Calculated properties

* melt-quenched amorphous InGaZnO4 (quench rate 270 K/ps), O atom (bonded to 2 In and 1 Ga; to 3 In and 1 Ga without the defect; 3.61 Å from the defect) at interstitial H (charge -1; as a hydroxyl; nearest metals Ga at 2.5 Å, In at 2.7 Å, Zn at 3.0 Å, In at 3.4 Å and In at 3.5 Å): HSE06 on r²SCAN geometries (remark: such values missed their lab check; a learned potential made the glass; it may ionize in a larger cell; metals trap two of the electrons, and in HSE06 such forms are almost never as stable as charge +1; the sign means little, as η is near 1) electric quadrupole coupling constant C_Q of the O-17 nucleus 4.97 MHz
* amorphous In-Zn-O with In:Zn = 1:3, O atom (bonded to 2 In and 2 Zn; 3.65 Å from the defect) at interstitial H (charge -1; as a hydroxyl; nearest metals Zn at 2.6 Å, In at 2.7 Å, In at 2.8 Å, Zn at 2.9 Å and Zn at 2.9 Å): HSE06 on r²SCAN geometries (remark: such values missed their lab check; a learned potential made the glass; it may ionize in a larger cell; metals trap two of the electrons, and in HSE06 such forms are almost never as stable as charge +1) electric quadrupole coupling constant C_Q of the O-17 nucleus 4.18 MHz
* non-crystalline In–Ga–Zn oxide with [In]:[Ga]:[Zn] = 2:1:1, O atom (bonded to 2 In, 1 Ga and 1 Zn; 3.38 Å from the defect) at interstitial H (charge -1; as a hydroxyl; nearest metals Ga at 2.3 Å, Zn at 2.5 Å, In at 2.7 Å, In at 2.8 Å and Zn at 2.8 Å): LAK on r²SCAN geometries (remark: such values missed their lab check; a learned potential made the glass; it may ionize in a larger cell; metals trap two of the electrons, and in HSE06 such forms are almost never as stable as charge +1; includes a lasting rearrangement of the glass) electric quadrupole coupling constant C_Q of the O-17 nucleus -3.30 MHz
* non-crystalline In–Ga–Zn oxide with [In]:[Ga]:[Zn] = 3:1:2, O atom (bonded to 2 In and 2 Zn; 2.37 Å from the defect) at interstitial H (charge -1; as H on metal; nearest metals In at 1.7 Å, Zn at 2.4 Å, Zn at 2.4 Å, Zn at 2.5 Å and In at 2.8 Å): r²SCAN (remark: such values missed their lab check; a learned potential made the glass; usually not the lowest form at this charge; the sign means little, as η is near 1) electric quadrupole coupling constant C_Q of the O-17 nucleus 2.45 MHz, EFG tensor asymmetry 0.97
* non-crystalline In–Ga–Zn oxide with [In]:[Ga]:[Zn] = 1:3:2, O atom (bonded to 1 In, 1 Ga and 1 Zn at 1.87 to 2.12 Å), defect-free, quenched sample 1: r²SCAN with semicore states (remark: such values missed their lab check; a learned potential made the glass) electric quadrupole coupling constant C_Q of the O-17 nucleus 4.33 MHz
* amorphous In-Ga-O with In:Ga = 1:2, O atom (bonded to 1 In and 2 Ga; 2.98 Å from the defect) at interstitial H (charge -1; as H on metal; nearest metals Ga at 1.5 Å, Ga at 2.2 Å, Ga at 2.8 Å, Ga at 3.1 Å and Ga at 3.7 Å): HSE06 on r²SCAN geometries (remark: such values missed their lab check; a learned potential made the glass; usually not the lowest form at this charge; includes a lasting rearrangement of the glass) electric quadrupole coupling constant C_Q of the O-17 nucleus 4.21 MHz
* non-crystalline In–Ga–Zn oxide with [In]:[Ga]:[Zn] = 1:2:1, O atom (bonded to 3 Ga; 3.99 Å from the defect) at interstitial H (charge +1; as a hydroxyl; nearest metals Ga at 2.5 Å, In at 2.7 Å, Zn at 2.7 Å, In at 2.9 Å and Ga at 2.9 Å): HSE06 on r²SCAN geometries (remark: such values missed their lab check; a learned potential made the glass) electric quadrupole coupling constant C_Q of the O-17 nucleus 6.07 MHz
* amorphous Ga-Zn-O with Ga:Zn = 1:2, O atom (neighbours Ga at 1.86 Å (which has 4 O), Zn at 2.02 Å (4 O), Zn at 2.12 Å (4 O), Ga at 2.17 Å (4 O); 2.31 Å from the defect) at interstitial H (charge -1; as H on metal; nearest metals Ga at 1.6 Å, Zn at 1.8 Å, Zn at 2.8 Å, Ga at 2.9 Å and Ga at 2.9 Å): LAK on r²SCAN geometries (remark: such values missed their lab check; a learned potential made the glass; usually not the lowest form at this charge) electric quadrupole coupling constant C_Q of the O-17 nucleus 1.23 MHz, EFG tensor asymmetry 0.12
* amorphous In-Ga-O with In:Ga = 1:1, O atom (bonded to 2 In and 2 Ga at 1.93 to 2.15 Å), defect-free, quenched sample 1: LAK on r²SCAN geometries (remark: such values missed their lab check; a learned potential made the glass) electric quadrupole coupling constant C_Q of the O-17 nucleus -1.69 MHz
* non-crystalline In–Ga–Zn oxide with [In]:[Ga]:[Zn] = 4:2:3, O atom (bonded to 1 In, 1 Ga and 1 Zn; 2.92 Å from the defect) at an O vacancy (charge +2; the missing O was bonded to 2 In, 1 Ga and 1 Zn; nearest metals Ga at 2.0 Å, In at 2.1 Å, In at 2.5 Å, Zn at 2.6 Å and Zn at 3.2 Å): HSE06 on r²SCAN geometries (remark: such values missed their lab check; a learned potential made the glass) electric quadrupole coupling constant C_Q of the O-17 nucleus 4.87 MHz
* non-crystalline In–Ga–Zn oxide with [In]:[Ga]:[Zn] = 1:1:4, O atom (bonded to 1 In, 1 Ga and 2 Zn; 3.97 Å from the defect) at interstitial H (charge +1; as a hydroxyl; nearest metals Ga at 2.4 Å, Zn at 2.6 Å, In at 2.6 Å, Ga at 3.1 Å and Ga at 3.5 Å): LAK on r²SCAN geometries (remark: such values missed their lab check; a learned potential made the glass; the sign means little, as η is near 1) electric quadrupole coupling constant C_Q of the O-17 nucleus -2.72 MHz
* non-crystalline In–Ga–Zn oxide with [In]:[Ga]:[Zn] = 3:1:1, O atom (bonded to 2 In and 2 Zn; 3.92 Å from the defect) at interstitial H (charge +1; as a hydroxyl; nearest metals Zn at 2.4 Å, In at 2.6 Å, Ga at 2.7 Å, In at 3.1 Å and In at 3.1 Å): HSE06 on r²SCAN geometries (remark: such values missed their lab check; a learned potential made the glass) electric quadrupole coupling constant C_Q of the O-17 nucleus 2.27 MHz
* amorphous In2O3 (a-In2O3), O atom (bonded to 3 In; 3.34 Å from the defect) at an O vacancy (charge +2; the missing O was bonded to 3 In; nearest metals In at 2.2 Å, In at 2.6 Å, In at 2.7 Å, In at 3.4 Å and In at 3.7 Å): r²SCAN (remark: such values missed their lab check; a learned potential made the glass; includes a lasting rearrangement of the glass) electric quadrupole coupling constant C_Q of the O-17 nucleus 4.48 MHz, EFG tensor asymmetry 0.67
* non-crystalline In–Ga–Zn oxide with [In]:[Ga]:[Zn] = 2:2:1, O atom (bonded to 1 In and 2 Ga; 3.56 Å from the defect) at interstitial H (charge -1; as H on metal; nearest metals Ga at 1.6 Å, Ga at 2.4 Å, Zn at 2.5 Å, Zn at 3.0 Å and In at 3.5 Å): HSE06 on r²SCAN geometries (remark: such values missed their lab check; a learned potential made the glass; usually not the lowest form at this charge; includes a lasting rearrangement of the glass) electric quadrupole coupling constant C_Q of the O-17 nucleus 6.33 MHz
* amorphous In-Ga-Zn oxide (In:Ga:Zn = 1:1:2), O atom (bonded to 1 In and 3 Zn at 1.94 to 2.25 Å), defect-free, quenched sample 3: r²SCAN (remark: such values missed their lab check; a learned potential made the glass) electric quadrupole coupling constant C_Q of the O-17 nucleus -1.48 MHz, EFG tensor asymmetry 0.32
* amorphous In-Zn-O with In:Zn = 1:5, O atom (bonded to 4 Zn at 1.93 to 2.00 Å) (the lower in coupling of 2 such), defect-free, quenched sample 1: HSE06 on r²SCAN geometries (remark: such values missed their lab check; a learned potential made the glass) electric quadrupole coupling constant C_Q of the O-17 nucleus -2.33 MHz